{"formula": "SrAl", "case": "(112̄0) thin film, roughly 9 angstroms thick", "xc": "BEEF-vdW", "density of states within about 0.2 eV of the Fermi level [states/eV per atom]": 1.078}
{"formula": "CrP2", "sg": "C2/m", "case": "(100) surface, 17.6 Å film", "xc": "HSE03", "remark": "doubtful: it includes the strain energy of another functional's geometry", "surface energy [J/m2]": 1.69}
{"formula": "RhCo(100)", "sg": "No. 141", "case": "5.4-Å-thick slab", "xc": "DFT-HSE06", "theoretical band gap [eV]": 0.00}
{"formula": "Mg3Cd4ZnO8", "sg": "Pmm2", "case": "neutral Cd vacancy (site 2 of 3), 32-atom cell, from the pure elements", "xc": "MACE-MPA-0+D3(BJ) (machine-learned potential)", "formation energy [eV]": 2.64}
{"formula": "LiCd2GaSe4", "sg": "I-42m", "xc": "B1WC", "theoretical band gap [eV]": 2.28}
{"formula": "Pb₂SnSe₂Te", "sg": "No. 164", "case": "V_Pb (q = 0) center, 24-atom supercell, referenced to the pure elements", "xc": "DFT-HSE06", "remark": "doubtful: it includes the strain energy of another functional's geometry", "formation energy [eV]": 1.35}
{"formula": "SrPt₂Cd₄", "sg": "No. 136", "case": "Ir_Pt center, 1 out of 8", "xc": "DFT-PBEsol", "substitution energy [eV]": 1.42}
{"formula": "Hf₂IrCo₂", "sg": "No. 127", "xc": "DFT-PBEsol", "lowest optical phonon at the zone centre (negative if imaginary) [cm⁻¹]": 46.61}